## La2FeIr4Ge3 (P-4m2)
PET-OMat-S (machine-learned potential) results
remark: not the ground state
formation energy per atom: -0.7 eV atom⁻¹

## ordered Hg0.75Zn0.25S0.5Te0.5 (P3m1)
OFR2 results
formation energy per atom: -0.3 eV atom⁻¹